DFT results

| compound | space group | system | functional | remark | A_iso(¹³⁹La) [MHz] | anisotropic HF constant b of ¹³⁹La (defined by A∥ = a + 2b) [MHz] |
|---|---|---|---|---|---|---|
| ordered Hf0.5Zr0.5O2 | Pc | Mg-La pair (Mg_Hf–La_Hf), polar orthorhombic phase, Hf and Zr in alternate (001) planes, charge 0, spin 1/2, about C1 symmetry, nucleus: La with 8 O at 2.20 to 2.98 Å, part of the defect, 4.46 Å from the atom with the most spin | PBEsol on HSE06 geometries | a lower, rearranged state exists; the isotropic part lacks core polarization | 0.39 | 1.10 |
| A-La2O3 | - | Co-on-La substitution, charge +3, spin 5/2, about Cs symmetry, nucleus: La with 7 O at 2.35 to 2.69 Å, 3.97 Å from the atom with the most spin, mean of 2 alike | r²SCAN on HSE06 geometries | hardly checked against measurements for such a metal; a lower, rearranged state exists; the isotropic part lacks core polarization | 4.07 | 1.01 |
| α-Al2O3 | R-3c | La-Ga pair (La_Al–Ga_Al), charge +2, spin 1, about C1 symmetry, nucleus: La with 10 O at 2.14 to 3.01 Å, part of the defect, 4.19 Å from the atom with the most spin | HSE06 | the isotropic part lacks core polarization | 60.0 | 20.7 |
| HfO4Si | I41/amd | Ti-La pair (Ti_Hf–La_Hf), charge +1, spin 1, about C1 symmetry, nucleus: La with 8 O at 2.31 to 2.46 Å, part of the defect, 4.83 Å from the atom with the most spin | HSE06 | the isotropic part lacks core polarization | 11.5 | -3.59 |